Cu-for-Hf substitution in amorphous Hf$_{41}$Si$_{11}$N$_{48}$, mean across local environments, one per site | r2SCAN meta-GGA (remark: not checked against measurements; a learned potential made the glass; some hops differ from the host atom's; sites were chosen for an easy hop of the host's atom) | binding energy to a neighbouring Hf vacancy (positive if they attract): -0.60 eV | activation energy of the vacancy hop relative to Hf's own (barrier difference less binding): -0.53 eV
W-for-Hf substitution in amorphous Hf$_{41}$Si$_{11}$N$_{48}$, mean across local environments, one per site | PBEsol on r²SCAN geometries (remark: not checked against measurements; a learned potential made the glass; sites were chosen for an easy hop of the host's atom) | binding energy to a neighbouring Hf vacancy (positive if they attract): -0.25 eV